PBEsol predicts that Si: silicon with 2 B added and 3 Si removed, structure 0bf997 has a total energy change from the initial state of -0.26 eV.